{"formula": "wurtzite boron nitride", "case": "(112̄0) face, 11.5-Å-thick slab", "xc": "DFT (PBEsol)", "remark": "doubtful: it includes the strain energy of another functional's geometry", "surface energy [J/m2]": 2.52}
{"formula": "SrCaPBr", "sg": "P4/mmm", "case": "(110) face, 9.2-Å-thick slab", "xc": "PBEsol+D3(BJ)", "calculated smallest direct gap [eV]": 0.522}
{"formula": "Ni₂InSb", "sg": "Pmn2₁", "case": "(100) face, 7.6-Å-thick slab", "xc": "DFT (PBE)", "work function [eV]": 4.40}
{"formula": "rhombohedral Bi2Se3", "sg": "R-3m", "case": "sheet, 3 layers", "xc": "PBEsol+D3(BJ)", "ionization energy [eV]": 5.35}
{"formula": "TiNbMo₂", "sg": "Imm2", "case": "(010) face, 4.5-Å-thick slab", "xc": "DFT (PBEsol)", "remark": "doubtful: it includes the strain energy of another functional's geometry", "surface energy [J/m2]": 2.73}
{"formula": "iron palladium", "sg": "R3̄m", "case": "neutral iron monovacancy, cell size N_atoms = 32", "xc": "DFT (PBE)", "mean outward shift of the defect site's first shell of neighbours [Å]": 0.001, "largest shift of a host atom [Å]": 0.059}
{"formula": "zinc-blende GaBi", "sg": "F-43m", "case": "S substituting for Bi, 1 in 16", "xc": "r2SCAN meta-GGA", "lattice constant a [Å]": 6.322, "mean distance from the doped site to its 4 nearest neighbours [Å]": 2.540, "change in volume per atom [%]": -1.482}
{"formula": "ZrSnTe₄", "sg": "P3m1", "case": "neutral interstitial oxygen atom, cell size N_atoms = 24", "xc": "PBE+D3(BJ)", "largest shift of a host atom [Å]": 1.184}
{"formula": "ordered In₀.₇₅Al₀.₂₅N", "sg": "Pm", "case": "neutral indium monovacancy (site 2 of 3), cell size N_atoms = 32", "xc": "PBE+D3(BJ)", "net spin moment of the cell [μB]": 3, "largest spin moment on one atom [μB]": 0.752}
{"formula": "SnGe₂N₄", "sg": "Imma", "xc": "DFT (PBEsol)", "lattice constant a [Å]": 6.011, "lattice constant b [Å]": 6.049, "lattice constant c [Å]": 8.504}
{"formula": "indium nitride", "case": "(112̄0) face, 3.5-Å-thick slab", "xc": "PBE+D4", "electron affinity [eV]": 4.35, "experimental value": "InN (P63mc): electron affinity = 5.8 eV (approximate)"}
{"formula": "LiPt₆Zn", "sg": "P4/mmm", "case": "neutral interstitial boron atom, 32-atom cell, chemical potentials of the pure elements", "xc": "DFT (PBEsol)", "defect formation energy [eV]": 0.59}
{"formula": "ScNbS₂Se₂", "sg": "C2/m", "case": "2D sheet, 1L", "xc": "DFT-LDA", "calculated band gap [eV]": 0.00}
{"formula": "monoclinic gallium oxide", "case": "(100) face, 17.7-Å-thick slab", "xc": "HSE06@PBE", "calculated smallest direct gap [eV]": 4.208, "experimental value": "bulk Ga2O3 (β, C2/m): smallest direct gap = 4.9 eV (ARPES)"}
{"formula": "francisite (Cu₃BiSe₂O₈Cl)", "xc": "SCAN", "largest spin moment on one atom [μB]": 0.685}
{"formula": "K2ClBr", "sg": "R-3m", "case": "(11-20) surface, 6.6 Å film", "xc": "DFT (PBE)", "calculated band gap [eV]": 3.71}
{"formula": "B19 MoPt", "xc": "MACE-MPA-0 (machine-learned potential)", "energy of formation [eV/atom]": -0.33}
{"formula": "HfZrTiN₃", "sg": "P3m1", "case": "zirconium-site scandium, 25% Sc doping", "xc": "r2SCAN meta-GGA", "density of states within about 0.4 eV of the Fermi level [states/eV per atom]": 0.331}
{"formula": "MgZn₂S₂Se", "sg": "P3m1", "case": "(112̄0) face, 3.9-Å-thick slab", "xc": "DFT (PBEsol)", "mean distance to the nearest neighbour [Å]": 2.278, "distance between the film's outermost nuclei [Å]": 2.402, "shortest distance between two atoms [Å]": 2.223}
{"formula": "chalcopyrite zinc tin phosphide", "sg": "I4̄2d", "case": "tin-site indium, 1 of 8 replaced", "xc": "DFT (PBE)", "calculated widest gap near the Fermi level [eV]": 0.983, "calculated gap between filled and empty levels [eV]": 0.000, "experimental value": "undoped ZnSnP2 (I-42d): band gap = 1.66 eV (298 K, direct)"}
{"formula": "FeNi₂", "sg": "P2/m", "case": "(001) face, 12.1-Å-thick slab", "xc": "DFT (PBEsol)", "density of states within about 0.2 eV of the Fermi level [states/eV per atom]": 1.012, "spin polarisation near the Fermi level [%]": -67.15, "largest spin moment on one atom [μB]": 2.836}
{"formula": "Hf₃Ge₂", "sg": "P4/mbm", "case": "hafnium-site zirconium (4-fold site), 1 of 18 replaced", "xc": "SCAN", "density of states within about 0.4 eV of the Fermi level [states/eV per atom]": 0.624}
{"formula": "cubic SrF2", "sg": "Fm-3m", "case": "(111) surface, 16.9 Å film", "xc": "HSE06@PBE", "calculated band gap [eV]": 8.37}
{"formula": "TaW₃", "sg": "Fm3̄m", "case": "neutral tungsten monovacancy (next to 4 Ta and 4 W), 32-atom host supercell, Ta-rich regime", "xc": "DFT (PBE)", "remark": "doubtful: it includes the strain energy of another functional's geometry", "defect formation energy [eV]": 3.50}
{"formula": "Ba2HfPbO6", "sg": "P4/mmm", "xc": "DFT (PBE)", "remark": "doubtful: it includes the strain energy of another functional's geometry", "energy of formation [eV/atom]": -2.51}
{"formula": "TaNb3V2C6", "sg": "C2/m", "case": "(100) surface, 13.8 Å film", "xc": "r2SCAN meta-GGA", "work function [eV]": 4.12}
{"formula": "Ni₃PtSi₄", "sg": "Pm", "case": "nickel-site cobalt (site 2 of 3), 1 of 12 replaced", "xc": "DFT (PBEsol)", "substitution energy [eV]": -0.28}
{"formula": "ordered Zr₀.₅Ti₀.₅Si₂", "sg": "F222", "case": "(110) face, 8.5-Å-thick slab", "xc": "MACE-MPA-0 (machine-learned potential)", "surface energy [J/m2]": 1.98}
{"formula": "GeP", "case": "sheet", "xc": "DFT (PBEsol)", "lattice constant a [Å]": 3.616, "lattice constant b [Å]": 21.17, "height between the outermost atoms [Å]": 4.958}
{"formula": "ThTe₂I₂", "sg": "C2/m", "case": "2D sheet, 2-layer-thick film", "xc": "rVV10", "calculated band gap [eV]": 0.92}
{"formula": "Mg₂CdZn₃O₆", "sg": "Pmmm", "xc": "DFT (PBEsol)", "volume [Å³/atom]": 10.3}
{"formula": "Hf₂TiC₃", "sg": "P3̄m1", "xc": "PET-MAD-S 1.6 (machine-learned potential)", "energy of formation [eV/atom]": -1.08}